Computed values

GLLB-SC gives CaCP2 (space group R-3m) a mean electron mass of 0.89 electron masses. PET-OMat-S (machine-learned potential) gives the Ag-Cu-In compound AgCuIn (space group F-43m) a bulk modulus of 68 GPa. PET-OMat-S (machine-learned potential) predicts that RuNbN2 (ruthenium niobium nitride) (space group P-6m2) has an energy of formation of -0.1 eV per atom. Experiment gives TiCl2 (P-3m1) a density of 3.13 g/cm³ (298 K). DFT-PBEsol predicts that TiCl2 (space group Fm-3m) has a density of 3.445 g/cm³, a mean distance to the nearest neighbour of 2.649 Å, a lattice constant a of 6.118 Å and a mean distance from the Cl site to its 10 nearest neighbours of 2.895 Å.